{"compound": "Ca2MgAg3", "space_group": "P-3m1", "system": "(10-10) surface, 4.3 Å film", "method": "r²SCAN", "average DOS within approximately ±0.2 eV of the Fermi level [states/eV per atom]": 0.439}
{"compound": "Pb5STe4", "space_group": "C2/m", "method": "r²SCAN", "unit-cell edge length a [Å]": 7.865, "b [Å]": 4.541, "unit-cell parameter c [Å]": 18.70}
{"compound": "PbZrO3", "space_group": "R-3c", "method": "LDA", "remark": "doubtful: it includes the strain energy of another functional's geometry", "ΔEf [eV/atom]": -2.77}
{"compound": "Hf2FeCo3Ni3", "space_group": "P1", "method": "MACE-MPA-0 (machine-learned potential)", "B0 [GPa]": 174}
{"compound": "CaZnGe(10-10)", "space_group": "P-62m", "system": "d_slab = 6.0 Å", "method": "r²SCAN", "surface energy γ [J/m2]": 1.19}
{"compound": "MgCd2Hg2S5", "space_group": "I-4m2", "system": "(100) surface, 6.2 Å film", "method": "HSE", "surface energy γ [J/m2]": 0.39}
{"compound": "In2Al4P5Sb", "space_group": "P3m1", "system": "neutral Cu at an interstitial site, 36-site supercell", "method": "SCAN+rVV10", "remark": "doubtful", "calculated HOMO-LUMO energy gap ΔEHL [eV]": 0.000}
{"compound": "In2SSeTe", "system": "sheet", "method": "HSE", "calculated HOMO-LUMO energy gap ΔEHL [eV]": 0.055}
{"compound": "In3Al2P5(100)", "space_group": "C2/m", "system": "d_slab = 16.2 Å", "method": "GGA-PBEsol", "work function Φ [eV]": 4.77}
{"compound": "Ga3Al2P4Sb(010)", "space_group": "Imm2", "system": "d_slab = 4.0 Å", "method": "r²SCAN", "surface energy γ [J/m2]": 0.67}
{"compound": "NaTl2CrCl6(10-10)", "space_group": "P-3m1", "system": "d_slab = 11.9 Å", "method": "HSE12s", "maximum spin magnetic moment on a single atom [Bohr magnetons]": 2.902}
{"compound": "InGaPAs", "space_group": "P-4m2", "system": "Sb-on-P substitution (next to 4 In), sublattice concentration 1/8", "method": "HSE", "calculated maximum gap around the Fermi energy [eV]": 1.038, "calculated HOMO-LUMO energy gap ΔEHL [eV]": 1.038}
{"compound": "Ca3Mg3In8", "space_group": "C2/m", "system": "neutral Ca self-interstitial, 28-site supercell", "method": "r²SCAN", "largest displacement of a host atom [Å]": 1.381}
{"compound": "Zr2Pt2GaBi", "space_group": "I-42d", "system": "Tl-on-Ga substitution, sublattice concentration 1/4", "method": "HSE", "calculated maximum gap around the Fermi energy [eV]": 1.229, "calculated HOMO-LUMO energy gap ΔEHL [eV]": 1.229}
{"compound": "Ta7Nb", "space_group": "I4/mmm", "system": "(100) surface, 9.3 Å film", "method": "r2SCAN+SOC", "work function Φ [eV]": 4.89}
{"compound": "Gd2Ti2O7", "space_group": "Fd-3m", "system": "P substituting for O (next to 4 Gd), 1 in 28", "method": "HISS", "remark": "doubtful: the cell isn't fully relaxed", "calculated maximum gap around the Fermi energy [eV]": 2.087, "calculated HOMO-LUMO energy gap ΔEHL [eV]": 2.087, "cell spin magnetic moment [Bohr magnetons]": 57, "maximum spin magnetic moment on a single atom [Bohr magnetons]": 6.938, "measured": "undoped Gd2Ti2O7 (cubic pyrochlore, Fd-3m): band gap = 3.5 eV"}